Calculated properties

| Compound | Space group | Functional | Result |
|---|---|---|---|
| Cu2PdO4 | P-1 | DFT-r2SCAN | elastic constant (C11) 253 GPa; elastic constant (C12) 143 GPa; elastic constant (C13) 112 GPa; elastic constant (C22) 251 GPa; elastic constant (C23) 120 GPa; elastic constant (C33) 227 GPa |
| NiScF5 | C2/c | r2SCAN+U | elastic constant (C46) -6.1 GPa |
| Ba4BiI5 | Immm | r2SCAN+rVV10 | elastic constant (C44) 4.5 GPa; elastic constant (C55) 8.6 GPa; elastic constant (C66) 17.0 GPa |
| Sc2CuAs | P21/m | DFT-r2SCAN | elastic constant (C46) 4.7 GPa |
| Y2Ni2Pt | Immm | DFT-r2SCAN | elastic constant (C44) 17.5 GPa; elastic constant (C55) 14.0 GPa; elastic constant (C66) 57.0 GPa |
| Sc6CO2N2 | C2/m | DFT-r2SCAN | elastic constant (C44) 107 GPa; elastic constant (C55) 107 GPa; elastic constant (C66) 126 GPa; elastic constant (C15) 13.2 GPa; elastic constant (C25) -9.8 GPa; elastic constant (C35) 0.4 GPa |
| ZrCu5Al7 | Imm2 | DFT-r2SCAN | elastic constant (C44) 88.6 GPa; elastic constant (C55) 77.1 GPa; elastic constant (C66) 77.5 GPa |
| dithallium tritelluride | Cc | r2SCAN+rVV10 | elastic constant (C44) 5.1 GPa; elastic constant (C55) 7.4 GPa; elastic constant (C66) 10.8 GPa; elastic constant (C15) 0.9 GPa; elastic constant (C25) -4.3 GPa; elastic constant (C35) -0.2 GPa |
| C8H22I6N2 | P-1 | r2SCAN+rVV10 | elastic constant (C44) 3.9 GPa; elastic constant (C55) 12.9 GPa; elastic constant (C66) 3.7 GPa; elastic constant (C14) -2.1 GPa; elastic constant (C15) 9.8 GPa; elastic constant (C16) 1.1 GPa |
| YSc2Te | Cmcm | r2SCAN+rVV10 | elastic constant (C44) 37.6 GPa; elastic constant (C55) 59.9 GPa; elastic constant (C66) 47.0 GPa |
| ReTe2 | P-1 | r2SCAN+rVV10 | elastic constant (C45) 0.1 GPa; elastic constant (C46) 0.0 GPa; elastic constant (C56) 1.7 GPa |
| AuInAs2 | C2/m | DFT-r2SCAN | elastic constant (C44) 31.9 GPa; elastic constant (C55) 25.9 GPa; elastic constant (C66) 31.4 GPa; elastic constant (C15) 17.4 GPa; elastic constant (C25) -12.5 GPa; elastic constant (C35) 1.3 GPa |